Ga_Si defect coordinated to 2 Ge and 2 Si at site 1 in plane 4 of Si0.5Ge0.5/a-Ti0.50(Si,Ge)0.50 junction sample 14; HSE06 with spin–orbit coupling; segregation energy from the bulk -0.43 eV; shift of the electron barrier 0.740 eV
Ga-doped a-Ti0.50Si0.50/Si contact (sample 1, dopant on Si site 5 in the film, coordination 5 Ti + 3 Si); r2SCAN; volume added by the dopant 1.35 Å³; energy left once the dopant is taken out 0.00034 eV; volume change left once the dopant is taken out, in size 0.075 Å³
As hopping along Si⁰-Si²⁺-O at a Si(110)/SiO2 interface, model E (entry 30: Si-Si 2.35 Å, Si-O-Si 138°); HSE06; migration barrier 1.30 eV
Ru (21-30) grain boundary; r2SCAN; boundary energy 1.869 J/m²; excess volume 0.314 Å
Mo Σ27(552) grain boundary; PET-MAD (a learned potential, grain ang: 22, relaxed ang: 14); boundary energy 1.958 J/m²; excess volume 0.245 Å
P-doped a-Ti0.50(Si,Ge)0.50 contact on Si0.5Ge0.5 (wide sample 2, dopant on Ge site 7 in layer 1, coordination 3 Ti + 1 Ge + 2 Si); HSE06 with spin–orbit coupling; segregation energy from the bulk -1.15 eV; shift of the electron barrier -0.041 eV
Σ3(112) grain boundary in W with H at interstitial site 3 and substitutional P at the tight site; r2SCAN (VASP, on a learned potential's structure, coarse mesh); segregation energy per defect -0.48 eV; boundary energy -0.43 J/m²
-3.5%-strained iridium (111) surface with adsorbed O atoms; the mean of r2SCAN and BEEF-vdW; O adsorption energy at 1/4 ML -1.39 eV; upright O vibration at 1/4 ML 528 cm⁻¹; energy of swapping the top two layers under oxygen 0.00 eV/atom